First-principles data

## ScPtGa(010) surface (Pnma), d_slab = 4.3 Å
DFT-PBEsol results
surface formation energy: 1.67 J/m2

## Hf₂Nb₂CN₂(010) surface (Imm2), d_slab = 8.9 Å
PET-OMAD-S (machine-learned potential) results
surface formation energy: 1.68 J/m2

## In₂Al₂BAs₅(112̄0) surface (R3m), d_slab = 6.0 Å
DFT-HSE06 results
remark: doubtful: it includes the strain energy of another functional's geometry
surface formation energy: 0.44 J/m2

## cupric molybdate(100) surface (Cmcm), d_slab = 8.4 Å
DFT-r2SCAN results
surface formation energy: 1.60 J/m2

## CoPdNi(100) surface (C2/m), d_slab = 10.6 Å
DFT-PBEsol results
surface formation energy: 2.07 J/m2

## MgPd₃Cu₂(101̄0) surface (P3̄m1), d_slab = 14.7 Å
DFT-PBEsol results
surface formation energy: 1.86 J/m2

## InAlO₃(112̄0) surface (R3c), d_slab = 5.1 Å
PBEsol+D3(BJ) results
remark: doubtful: it includes the strain energy of another functional's geometry
surface formation energy: 1.80 J/m2

## BaAg₂GaGe(100) surface (P4/nmm), d_slab = 4.5 Å
DFT-PBEsol results
surface formation energy: 0.81 J/m2